{"formula": "clean amorphous InGaZnO4 surface", "case": "C atom (bonded to O, and to O and Ga of the surface) of intact adsorbed CO, surface concentration Γ = 0.86 nm⁻²", "xc": "PBEsol ΔSCF on r2SCAN+rVV10 geometries", "remark": "not checked against measurements; one small patch, and a learned potential made the glass; a bond of the surface opens", "chemical shift ΔEb of the carbon 1s binding energy relative to carbon bonded to oxygen in CO vapour [eV]": -3.44}
{"formula": "amorphous SiO2 with 4.1 OH groups/nm²", "case": "C atom (in a molecule with no bond to the surface; bonded to 3 H and C) of intact adsorbed BuOH, surface concentration Γ = 0.69 nm⁻²", "xc": "HSE06 ΔSCF on r2SCAN+rVV10 geometries", "remark": "not checked against measurements; one small patch, and a learned potential made the glass; the surface is metastable, as it has a lower form", "core-level C 1s binding-energy shift (relative to C bonded to 3 H and C in gaseous BuOH) [eV]": -0.99}
{"formula": "amorphous HfO2 with 6.7 OH per nm²", "case": "C atom (bonded to H and 2 N) of intact adsorbed imidazole, coverage 0.84 per nm²", "xc": "HSE06 ΔSCF on r2SCAN+rVV10 geometries", "remark": "not checked against measurements; one small patch, and a learned potential made the glass", "core-level C 1s binding-energy shift (relative to C bonded to H and 2 N in gaseous imidazole) [eV]": -0.69}
{"formula": "amorphous Al2O3 with 7.2 OH per nm²", "case": "C atom (in CO2; bonded to 2 O, and to O of the surface) of reacted CO2 (turned into CHO3 (with OH from the slab, on Al)), coverage 0.90 per nm²", "xc": "r2SCAN ΔSCF on r2SCAN+rVV10 geometries", "remark": "not checked against measurements; one small patch, and a learned potential made the glass; the surface is metastable, as it has a lower form; other products may be lower; less sure, as electrons probably drifted into a level that the hole pulls down", "C 1s core-level shift with respect to C bound to 2 O atoms in gaseous CO2 [eV]": -2.14, "final-state component ΔE_final of the C 1s shift from C bonded to 2 O in CO2 gas [eV]": -2.11}